First-principles data

When Dy2ZrS4 in No. 65 (wavelength: 555, thickness: 200) is calculated with PBEsol, the reflectance contrast between polarisations at 555 nm is 8 points.
When LiHg3 in No. 194 is calculated with r²SCAN, the reflectance contrast between polarisations at 555 nm is 3 points and the median-to-maximum ratio of the plasma frequencies along the three principal axes is 0.81.